Computed values

* monoclinic Mn2FeO6 (No. 14): r2SCAN+U magnetization M 0.00 μB per atom